DFT (r2SCAN) gives yttrium niobium molybdenum oxide (Y5NbMo2O16) (space group P2/c, no. 13) a net magnetic moment of 0.00 μB per atom.
r2SCAN+rVV10 predicts that rubidium copper selenide (RbCu3Se2) (space group R-3m, no. 166) has a net magnetic moment of 0.00 μB per atom.
DFT (r2SCAN) predicts that Au5Sn6 (space group C2/m) has a net magnetic moment of 0.00 μB per atom.
DFT (r2SCAN) gives LaN5Si3 (space group P212121, no. 19) a net magnetic moment of 0.00 μB per atom.